Simulation summary

clean β-Si3N4(0001) surface, Cl atom (bonded to Cl) of intact adsorbed Cl2, adsorption density 0.67 nm⁻² by r2SCAN+rVV10 (remark: the surface is metastable, as it has a lower form; at best metastable, as a reacted form is lower) => r(Cl-Cl) 2.14 Å, vertical distance above the highest heavy atom of the adsorbate-free surface 2.9 Å